Computed values

## Rb2K2BeAs2, (11-20) film, about 8 Å thick (on the ordered crystal's own axes), with Mg for the outermost Be
hybrid DFT (HSE06) results
ionization energy: 3.18 eV

## Nb$_{2}$O$_{5}$ (P$\bar{1}$), Ge$_{\mathrm{Nb}}$ defect, 1 of 8 replaced
hybrid DFT (HSE06) results
substitution energy: 6.36 eV

## AgFeF$_{4}$ (Cmcm)
DFT (r2SCAN) results
remark: not the ground state; doubtful
computed widest gap near the Fermi level: 0.767 eV
computed gap between filled and empty levels: 0.767 eV

## chalcopyrite CuBS$_{2}$, Br$_{\mathrm{S}}$ defect, 1 of 16 replaced
DFT (r2SCAN) results
net spin moment of the cell: 1 μB
largest spin moment on one atom: 0.194 μB